Simulation summary

harmonic transition-state theory on rev-vdW-DF2 predicts that the reaction SiHF* → SiF* + H* on Ir(100) (remark: this method missed its lab check on barriers; the saddle is mainly another motion than the bond's breaking) has a log10 kf(200 °C) in s⁻¹ of 12.3, a log10 kf(300 °C) in s⁻¹ of 12.3, a log10 kf(400 °C) in s⁻¹ of 12.4 and a log10 of the backward rate constant in site⁻¹ s⁻¹ at 300 °C and unit coverages of -1.8. HSE gives the (C_N–C_N) defect complex in aluminum nitride (charge +1, spin 1/2, about Cs symmetry, nucleus: Al with 4 N at 1.88 to 1.90 Å, 4.92 Å from the atom with the most spin, mean of 2 alike) (remark: this charge is never the stable one) a quadrupole coupling constant CQ(²⁷Al) of 1.71 MHz, a η of 0.74, a site spin magnetisation (Voronoi-cell integration) of 0.003 electrons, an atomic s spin population ρs (PAW sphere) of 0.001 electrons and a p-projected spin magnetization within the atom's PAW sphere of 0.001 electrons.